Computed values

* SbAsSSe2 (Cm): PBE0 calculated E_gap 1.3 eV
* MoSn2O6 (P42/mnm), (001) surface, 9.7 Å film: HSE06 calculated E_gap 2.5 eV
* Cs3SbTe3 (R3m): B3LYP calculated E_gap 2.4 eV
* IrCo (Pnma), (100) surface, 9.1 Å film: HISS calculated E_gap 0.0 eV